Simulation summary

Task: estimate the r²SCAN+rVV10 result for (tert-butyl)phosphine adsorbed on amorphous SiO2 with 4.1 OH per nm² (1.45 nm² cell) (remark: one patch of a glass that a learned potential made; the slab has a lower form).
Answer: Δμ per cell on adsorption (positive for positive end outward) 0.07 e Å, adsorption-energy ZPE correction 0.04 eV and entropy change upon adsorption within the harmonic approximation, T = 250 °C, p = 1 bar -163 J/(mol K)